Simulation summary

r²SCAN predicts that substitutional Al_Si in an a-HfO2/a-SiO2 stack between TiN(001) electrodes with an O excess of 1.7 nm⁻² (2.9 Å from the electrode's outer plane at interface 2 (with the amorphous SiO2), at a site bonded to 4 O, 8.6×10¹³ per cm²) (remark: one site in one model) has a Bader electron transfer from the defect to the electrode of -0.39, a nearest-neighbour distance of the Al atom (Al–O) of 1.720 Å and a qB(Al), the net Bader charge of 2.59 e.
one-shot HSE06 on r²SCAN+rVV10 orbitals and geometries gives a free-standing (0001) film of 7 cation layers cut from α (corundum, R-3c) Al2O3 (indexed on a 4.8 × 4.8 × 13.0 Å cell, 2×2 cell, bare, doped with 2 Mg for Al and 1 O vacancy per 78 Å² cell, dopants in the second cation layer) (remark: not checked against measurements; the k-mesh can miss a band edge) an ionization energy of the surface near the dopants of 7.37 eV, an ionization energy (IE) on the side opposite the dopants of 7.48 eV, a surface electron affinity on the side of the slab closer to the dopants of 1.88 eV, an electron affinity of the far surface of 1.99 eV and a calculated band-gap energy (counting any surface states) of 5.49 eV.
r²SCAN with semicore states gives an O atom (bonded to 4 In at 2.11 to 2.26 Å) (the lower in coupling of 2 such) in amorphous-phase In2O3 (defect-free, quenched sample 6) (remark: such values missed their lab check; a learned potential made the glass) a C_Q (e²qQ/h) of ¹⁷O of -1.82 MHz.
harmonic transition-state theory on r²SCAN+rVV10//rev-vdW-DF2 gives the reaction Mo(CH2CHCH2)Cp(CO)2* → Mo(CH2CHCH2)Cp(CO)* + CO* on Mo(321) (remark: the same calculation in rev-vdW-DF2 missed its lab check on barriers; an adsorbate's ring lies on the surface, and has nearly left its metal) a 200 °C forward rate constant, log10(k/s⁻¹) of 8.2, a 300 °C forward rate constant, log10(k/s⁻¹) of 9.1, a 400 °C forward rate constant, log10(k/s⁻¹) of 9.8 and a log₁₀(k_−1/s⁻¹), reverse step, per site with θ = 1 for each reacting adsorbate, T = 300 °C of -0.3.
TASK gives a Ge vacancy near the interface of SiO2 on Si0.75Ge0.25(110) strained to Si (2.8 Å into the Si0.75Ge0.25 from interface 1, at a site bonded to 4 Si) (remark: one site in one model; includes a wider rearrangement of the stack; not converged with the cell's size; the same calculation in HSE06 missed its lab check) a (0/-1) charge transition level above the VBM of Si0.75Ge0.25 of 0.36 eV.
r²SCAN gives an O atom (bonded to 1 Ga and 3 Zn; to 1 Ga and 2 Zn without the defect; 2.88 Å from the defect) at an O vacancy with one H 2.8 Å away (charge -1; as H on metal; the missing O was bonded to 2 In, 1 Ga and 1 Zn; the metals nearest to the vacant site are In at 1.5 Å, In at 2.1 Å, Zn at 2.2 Å, Ga at 2.2 Å and Ga at 3.4 Å) in amorphous indium gallium zinc oxide with an atomic ratio of In:Ga:Zn = 3:1:2 (remark: not checked against measurements; a learned potential made the glass; metals trap two of the electrons, and in HSE06 such forms are almost never as stable as charge +1; without the cell's charged background, about 0.2 eV higher per unit of positive charge; with the core hole its sign may differ) an O 1s binding energy shift in the initial-state approximation, relative to the O mean in the pristine film of -0.52 eV and an initial-state ΔBE(O 1s) vs. the same atom without the defect of 0.21 eV.
optB88-vdW on rev-vdW-DF2 geometries predicts that an ordered monolayer of the phosphonic acid C6H6F9O3P (R-PO(OH)2 → RPO3H* + ½ H2, R = 1H,1H,2H,2H-perfluorohexyl) on bare Au(111) (2.29 molecules per nm², 1 per cell) (remark: this kind of calculation missed its lab check; such changes were mostly too negative; noisy by about 0.05 eV; without the herringbone reconstruction) has a work-function modification Δϕ due to the coating of 0.73 eV.
r²SCAN gives a gallium–gallium defect pair (Ga_{Zr}–Ga_{Zr}) in monoclinic ZrO2 (charge -2) a QTAIM charge of a single O atom 1.1 Å away from the defect centre of -1.30 e, an average net Bader charge of 2 oxygen atoms at a distance of 2.1 Å from the defect centre of -1.29 e, a QTAIM charge of a single O atom 2.4 Å away from the defect centre of -1.30 e, a QTAIM charge of a single O atom 2.7 Å away from the defect centre of -1.34 e, a QTAIM charge of a single Zr atom 2.9 Å away from the defect centre of 2.65 e and an average net Bader charge of 2 oxygen atoms at a distance of 2.9 Å from the defect centre of -1.34 e.
PBE0-D3(BJ)/SMD//B3LYP-D4 predicts that HF-induced Ti–N bond rupture in the oxidized titanium nitride surface model Ti(OH)3-NHTi(OH)3 under aqueous conditions (3 further explicit waters, etchant at 1 mol/L, a path on which the metal first binds the new group) (remark: this method missed its lab check; includes the metal's uptake of water; the metal may hold too few waters; forms with a further bridge, which can be much lower, were left out) has a Gibbs free energy of the reactant complex relative to the separated reactants at 25 °C of -19.7 kJ mol⁻¹.
LAK on r²SCAN geometries predicts that an O atom (bonded to 1 In and 3 Zn; 3.73 Å from the defect) at interstitial H (charge +1; as a hydroxyl; nearest metals Ga at 2.2 Å, Zn at 2.4 Å, Zn at 2.4 Å, Zn at 2.5 Å and In at 2.7 Å) in a-InGaZnO4 cooled at a rate of 3 × 10¹² K/s (remark: such values missed their lab check; a learned potential made the glass) has a C_Q (e²qQ/h) of ¹⁷O of 2.34 MHz.
ωB97M-V/SMD//B3LYP-D4 predicts that the third transition state (TS3) in the mechanism by which HF breaks the Si–O bond of Si(OH)2F-OSiH3 (a cluster representing SiO2) in water (4 further explicit waters, etchant at 1 mol/L, associative path; at this point: Si-O breaks) has a Si-O WBO (bond to leaving group) of 0.24, a net atomic charge of the silicon centre from intrinsic atomic orbitals of 2.00 e and an IAO charge q(O) of the leaving atom of -0.87 e.
r²SCAN with semicore states gives an In atom (bonded to 6 O at 2.05 to 2.46 Å) in amorphous In-Ga-Zn oxide (In:Ga:Zn = 4:1:1) (defect-free, quenched sample 6) (remark: such values missed their lab check, which had only other elements; a learned potential made the glass) an indium-115 quadrupolar coupling C_Q of 221 MHz.
HSE06 gives rhenium at the yttrium position (Re_{Y}) in YAG (Y3Al5O12) (remark: spin-orbit coupling matters here, and is left out; less sure for a partly filled d or f shell; the host's gap may be too narrow) a (3+/2+) triple donor level above the valence band of 1.29 eV, a (3+/2+) triple donor level below the conduction band of 4.99 eV, a (2+/1+) double donor level above the valence band of 2.56 eV, a (2+/1+) double donor level below the conduction band of 3.72 eV, a (1+/0) donor level above the valence band of 3.95 eV and a donor ionization energy (1+/0) of 2.33 eV.
HSE06 predicts that Ta on Si's site in ZrSiO4 (I41/amd) (remark: the carriers may be the host's own; a charge may not be stable; a further charge may be stable; this method missed its lab check) has a lowest stable charge state of -3 e.
r²SCAN gives H interstitial close to the Si(111)/SiO2 interface (9.0 Å into the Si from interface 2, bonded to 2 Si at charge +1, bonded to 1 Si at charge -1, Fermi level at the VBM of Si, against H2 molecules) (remark: one site in one model; not checked against measurements) a formation energy of the defect with charge q = +1 of 1.05 eV, a formation energy of the defect with charge q = 0 of 1.65 eV and a formation energy of the defect with charge q = -1 of 2.22 eV.
r²SCAN-D4//ωB97X-D3(BJ) predicts that the gas-phase dissociative ionization e⁻ + NbCl4(OSiMe3) → NbCl4⁺ + OSiMe3 + 2 e⁻ (remark: not checked against measurements) has a thermodynamic threshold energy at 0 K of 11.66 eV.
r²SCAN gives P substituted on the Si site at the CoSi2 (fluorite) Σ9 (221)[1-10] symmetric tilt boundary (2.36 solute atoms per nm²) a minimum P-Co distance of 2.16 Å, a minimum P-Si distance of 2.26 Å, a net Bader charge of the P solute atom of -0.70 e and an expansion normal to the boundary relative to the clean boundary of -0.02 Å.
PBEsol on r²SCAN geometries predicts that an additional cobalt atom in the amorphous Zr2Al2O7 matrix (mean over cells' lowest sites) (remark: not checked against measurements; a learned potential made the glass; an electronic state is unsure) has a (3+/2+) triple donor level above the valence band of 1.01 eV and a (2+/1+) double donor level above the valence band of 1.92 eV.
r²SCAN predicts that an O atom (bonded to 3 In and 1 Ga; 2.41 Å from the defect) at an O vacancy holding two H (charge 0; as two H on metals; the missing O was bonded to 1 In and 2 Ga; nearest metals Ga at 2.0 Å, Ga at 2.1 Å, In at 2.4 Å, In at 2.9 Å and Ga at 3.6 Å) in a-InGaO (In:Ga = 2:1) (remark: not checked against measurements; a learned potential made the glass; with the core hole its sign may differ) has an O 1s binding energy shift in the initial-state approximation, relative to the O mean in the pristine film of 0.33 eV and an initial-state ΔBE(O 1s) vs. the same atom without the defect of -0.26 eV.
HSE06 predicts that a vacancy–magnesium defect pair (V_{Y}–Mg_{Y}) in cubic Y2O3 (Ia-3, cubic) (in the lowest form on its migration path) (remark: the pair may not be bound; a rival form or path lies close; not checked against measurements) has a lowest diagonal component of the elastic dipole tensor in its principal axes, for charge state -4 and a Fermi level at the valence band edge (positive if it swells the crystal) of 6.3 eV, an intermediate principal component of the defect elastic dipole in charge state -4, Fermi energy at the valence-band maximum, positive for a defect that expands the host of 7.9 eV and a maximum eigenvalue of the elastic dipole tensor Pij for q = -4 and EF = E_VBM (positive = expansive) of 16.5 eV.
rev-vdW-DF2//r²SCAN+rVV10 predicts that the reaction Hf(acnac)2* + Cl* + Hacnac(g) → Hf(acnac)3* + HCl(g) (acnac = 4-iminopent-2-en-2-olate) at a top Hf atom (originally bonded to 4 O and 3 Cl) on chlorinated monoclinic HfO2(-111), with 9.2 Cl per nm² (1.31 nm² cell) (remark: not checked against measurements; includes the strain of a crowded layer; may include a rearrangement of the surface) has a ΔE_rxn for the ligand-uptake step of 0.37 eV.
RPBE on r²SCAN geometries gives Ir impurity in cubic TiN (Fm-3m, cubic) (rich limits set by the pure elements or spontaneous vacancies, ignoring other compounds) (remark: the same calculation in r2SCAN missed its lab check) an activation energy for Ti-vacancy-mediated diffusion at equilibrium under Ti-rich conditions, referenced to the most stable site of 5.37 eV, an equilibrium activation energy Q for diffusion via N vacancies in the Ti-rich limit, measured from its lowest-energy site of 2.75 eV, an equilibrium activation energy Q for diffusion via Ti vacancies in the N-rich limit, measured from its lowest-energy site of 3.05 eV and an activation energy for N-vacancy-mediated diffusion at equilibrium under N-rich conditions, referenced to the most stable site of 7.48 eV.
HSE06 gives a magnesium–carbon defect pair (Mg_{Si}–C_{Si}) in 4H-SiC (P63mc, hexagonal) (4H polytype, charge -1, spin 1/2, on the quasi-cubic site of Si and the quasi-cubic site of Si, about C1 symmetry, nucleus: Si with 4 C at 1.86 to 1.93 Å, 1.93 Å from the atom with the most spin, mean of 2 alike) an integrated spin magnetization in the atom's Voronoi volume of 0.005 electrons, an atomic s spin population ρs (PAW sphere) of -0.003 electrons, a net p-electron spin within the atom's projector augmented-wave sphere of -0.008 electrons and an atomic d spin population ρd (PAW sphere) of 0.009 electrons.
r²SCAN gives an extra O atom in amorphous NbN (mean over cells, without zero-point energy) (remark: not checked against measurements; a most stable site has a host atom moved to another place, and a lower one may have been missed; a cell of the glass isn't fully settled; the settled glass's own saddles weren't calculated, which makes the barrier unsure; for H in metallic glasses such barriers are mostly above the measured ones; a learned potential made the glass) an activation barrier for diffusion of 2.76 eV.
HSE06 gives an O vacancy with added 2 H near the interface of orthorhombic Hf0.5Zr0.5O2(100) on amorphous SiO2 (5.7 Å into the amorphous SiO2 from interface 1) (remark: one site in one model; includes a wider rearrangement of the stack; not checked against measurements) a binding energy against dissociation into 2 free H atoms (positive = bound), with charge +2 conserved of 6.50 eV, a binding energy against dissociation into 2 free H atoms (positive = bound), with charge +1 conserved of 4.11 eV and a binding energy (positive if bound) relative to 2 free H atoms (Fermi level at mid-gap of orthorhombic Hf0.5Zr0.5O2) of 6.50 eV.
r²SCAN predicts that a hydrogen–silicon defect pair (H_{i}–Si_{B}) in c-BN (charge 0, C3v symmetry, atom: the defect's Si, with 1 H and 4 N as neighbours) has an on-site force constant along the stiffest axis (all other atoms fixed) of 49.2 eV/Å², a self-force constant along the middle principal axis with the rest of the lattice frozen of 47.3 eV/Å² and an on-site force constant along the softest direction (all other atoms fixed) of 47.2 eV/Å².
r²SCAN+rVV10 predicts that MgO(111) fluorinated to 13.1 bridging F per nm², then loaded with 4.4 adsorbed HF per nm² (0.92 nm² cell) (remark: a rebuilt layer, which a real surface needn't reach; from a provisional projection) has a ⟨ICOHP⟩ before modification (intact back bonds to F and O, surface Mg receiving 1 added F) of -1.37 eV and a post-modification mean ICOHP of intact back-bonds to F and O at surface Mg sites with 1 added F of -1.40 eV.
LDA on r²SCAN+rVV10 geometries gives a wurtzite-phase Al0.67Sc0.33N(0001) layer between two platinum (111) contacts held at the same potential (8 cation planes thick, ordered alloy with zigzag chains of the rarer cation, fcc Pt strained to fit the film, abrupt single-domain model, polarized from bottom to top, with one added N atom in the bottom electrode, one per 55 Å², neutral cell) (remark: not checked against measurements) an incorporation energy of the added N relative to N2 at 0 K, uncorrected of 0.51 eV.
GGA-PBEsol predicts that the band of the antisymmetric deformation of CH3 bonded to Si (4 modes per cell) at the reacting site after the step O-H* + SiMe3(OMe) → O-SiMe2(OMe)* + CH4 on amorphous SiO2 with 4.1 OH/nm² (1.5 nm² cell) (remark: such values missed their lab check in r2SCAN+rVV10; one small patch, and a learned potential made the glass; the product may have lower forms) has a mean harmonic wavenumber weighted by IR intensity of 1382 cm^-1.
r²SCAN + harmonic transition-state theory gives an O vacancy near the interface of GeO2 on Ge(001) (0.6 Å into the amorphous GeO2 from interface 1, total charge 0, reaction: among the atoms of Ge-Ge + HCl, a step that breaks Ge-Ge and O-H and forms Ge-Cl, Ge-O, Ge-H and Ge-O) (remark: one path at one site in one model; a more direct path may be much lower; may include a change elsewhere in the stack; only H's modes are counted, with one too many at the saddle; no tunnelling; not checked against measurements) a hydrogen-to-deuterium isotope effect on the forward reaction rate at 125 °C of 3.0, a hydrogen-to-deuterium isotope effect on the forward reaction rate at 400 °C of 1.6, a kinetic isotope effect on the reverse rate constant, kH/kD, at 125 °C of 2.1 and a kinetic isotope effect on the reverse rate constant, kH/kD, at 400 °C of 1.4.
GGA-PBEsol gives a 6-atom Co cluster on bare rutile TiO2(110) (lowest form found, unreacted with the surface) (remark: the same calculation in r2SCAN+rVV10 missed its lab check; an atom lies within the surface; includes the cost of raising sunken adatoms to the surface; depends on the slab's thickness) an energy gain per atom on clustering of isolated adatoms (positive if clustering is favourable) of 0.01 eV and a detachment energy of one atom to an isolated adatom of 0.03 eV.
HSE06 (partly with r²SCAN force constants) + T-matrix and Boltzmann transport gives nitrogen in an interstitial position (N_{i}) in wurtzite ZnO (P63mc, hexagonal) (charge +1, 2 unpaired electrons, no free-carrier scattering, 1e20 defects/cm³) (remark: the same calculation in r2SCAN missed its lab check on dopants that give free carriers; the defect's scattering is probably a little low; leaves out scattering by the defect's spin or reorientation; from a small supercell, whose images affect the defect strongly) an average rate of phonon scattering by defects at 1.5 THz from bond-stiffness changes alone of 1.2 ns⁻¹, an average rate of phonon scattering by defects at 2 THz from bond-stiffness changes alone of 6.1 ns⁻¹, an average rate of phonon scattering by defects at 3 THz from bond-stiffness changes alone of 61 ns⁻¹ and an average rate of phonon scattering by defects at 4 THz from bond-stiffness changes alone of 56 ns⁻¹.